crystal	case	theory	remark	core-level Ti 2p binding-energy shift (relative to the same atom without the defect) [eV]	initial-state part of the Ti 2p shift (relative to the same atom without the defect) [eV]	final-state (screening) part of the Ti 2p shift (relative to the same atom without the defect) [eV]
orthorhombic Hf0.5Zr0.5O2 between TiN(111) electrodes with 5.6 more O per nm²	Ti atom (bonded to 3 N at 2.08 to 2.23 Å, 1 C at 2.09 Å and 2 O at 2.18 to 2.19 Å; bonded to the added C; in the electrode's outer plane that the polarization points away from) at C on O's site (1.4 Å outside the electrode's outer plane that the polarization points away from) in a stack	PBEsol ΔSCF on r2SCAN geometries	atoms' shifts narrowly missed their lab check; one small model of the interface; the oxide has a head-to-head domain wall	-0.07	-0.25	0.18